Calculated properties

formula; space group; case; method; remark; ⁶⁹Ga isotropic hyperfine coupling [MHz]; b(⁶⁹Ga) (axial hf term, A∥ = a + 2b) [MHz]
IGZO; P2/m, monoclinic; (Zn_Ga–Zn_Ga) defect complex, Ga and Zn ordered in rows, charge -1, spin 1/2, about Cs symmetry, nucleus: Ga with 5 O at 1.88 to 2.03 Å, 4.0 Å from the atom with the most spin, mean of 2 alike; DD-PBE0 on HSE06 geometries; the isotropic part lacks core polarization; -6.48; 0.53